{"formula": "Cu3AgO2", "sg": "R-3m, no. 166", "xc": "WC", "remark": "doubtful: it includes the strain energy of another functional's geometry", "alloy formation enthalpy from the Pn-3m parent compounds Cu2O and Ag2O [meV/atom]": -30.71}
{"formula": "CuAgO", "sg": "Cmme, no. 67", "xc": "HSE06", "remark": "doubtful: it includes the strain energy of another functional's geometry", "alloy formation enthalpy from the Pn-3m parent compounds Cu2O and Ag2O [meV/atom]": -26.98}